SCAN predicts that a neutral $\mathrm{H_{i}}$ center in scandium tin oxide Sc$_{6}$Sn$_{2}$O [P$\bar{3}$m1] (27-site supercell) has an electronic DOS in a window of about ±0.4 eV centered on the Fermi energy of 1.023 states/eV per atom.
HSE predicts that the (100) surface of CoPt3Ni2 [C2/m] (12.9 Å film) has a computed band gap E$_{g}$ of 0.0 eV.
WC predicts that Ga$_{2}$AlB$_{2}$As$_{5}$ [Cm] has a computed widest gap in the density of states around E$_{F}$ of 0.430 eV and a computed energy gap between occupied and unoccupied states of 0.430 eV.
GGA-PBEsol gives the (10$\bar{1}$0) surface of hafnium chromium phosphide HfCrP [P$\bar{6}$2m] (thickness t = 22.7 Å) a mean nearest-neighbor separation of 2.459 Å, a slab thickness d between the centres of the outermost atoms of 21.43 Å and a shortest nearest-neighbor distance of 2.325 Å.